Task: estimate the Ziman's formula (on r2SCAN's electron-phonon coupling, with PBEsol's spin-orbit correction) result for HfTi2Al5 (space group I4/mmm, #139).
Answer: d ln ρ_e-ph/dT at room temperature (r2SCAN, SOC-corrected where applicable) 0.402 % per K

Q: What does Ziman's formula (on r2SCAN's electron-phonon coupling, with PBEsol's spin-orbit correction) give for WReCoB2 (space group Imm2, #44) (spin-orbit: if heavy)?
A: The d ln ρ_e-ph/dT at room temperature (r2SCAN, SOC-corrected where applicable) is 0.402 % per K.

Q: What does Ziman's formula (on r2SCAN's electron-phonon coupling, with PBEsol's spin-orbit correction) give for Zr2GeTe (space group P63/mmc, #194) (spin-orbit: if heavy)?
A: The d ln ρ_e-ph/dT at room temperature (r2SCAN, SOC-corrected where applicable) is 0.365 % per K.

Task: estimate the Ziman's formula (on r2SCAN's electron-phonon coupling, with PBEsol's spin-orbit correction) result for Ti5CuSb3 (space group P63/mcm, #193).
Answer: d ln ρ_e-ph/dT at room temperature (r2SCAN, SOC-corrected where applicable) 0.370 % per K

Q: What does Ziman's formula (on r2SCAN's electron-phonon coupling, with PBEsol's spin-orbit correction) give for WRu7 (space group P-6m2, #187)?
A: The d ln ρ_e-ph/dT at room temperature (r2SCAN, SOC-corrected where applicable) is 0.380 % per K.

Q: What does Ziman's formula (on r2SCAN's electron-phonon coupling, with PBEsol's spin-orbit correction) give for Rh4Sn3As (space group Pm, #6)?
A: The d ln ρ_e-ph/dT at room temperature (r2SCAN, SOC-corrected where applicable) is 0.349 % per K.

Q: What does Ziman's formula (on r2SCAN's electron-phonon coupling, with PBEsol's spin-orbit correction) give for ScIrSi (space group Pnma)?
A: The d ln ρ_e-ph/dT at room temperature (r2SCAN, SOC-corrected where applicable) is 0.386 % per K.

Task: estimate the Ziman's formula (on r2SCAN's electron-phonon coupling, with PBEsol's spin-orbit correction) result for Th (space group Fm-3m) (spin-orbit: if heavy).
Answer: d ln ρ_e-ph/dT at room temperature (r2SCAN, SOC-corrected where applicable) 0.341 % per K